crystal	symmetry	functional	formation energy [eV per atom]
CuLaO₃	P2₁/c	r2SCAN+D4	-2.16